First-principles data

vitreous Al$_{2}$O$_{3}$, reaction Al-O + CH3OH → Al-OCH3 + H-O of one molecule with one Al-O bond, product of attack at the Al of one AlO5 unit, on a typical 1.77 Å bond whose leaving O was shared by 3 Al at 127° and 130° to it | r2SCAN+rVV10 (remark: a learned potential made the glass; other bonds change too; the molecule splits at another bond first) | distance of the departing oxygen atom from the attacked aluminum atom: 2.90 Å | r(Al_attacked–O_molecule): 1.85 Å | distance between the attacking molecule's oxygen and the transferring hydrogen: 3.31 Å | internuclear distance r from the migrating H to the leaving-group O: 0.97 Å